Computed values

formula	theory	work of separation [J/m²]	shortest distance across [Å]	contact potential [eV]
tetragonal In(110)/cubic NiMnSb(110) interface, lattice match 4	r²SCAN+rVV10	1.46	2.48	-0.514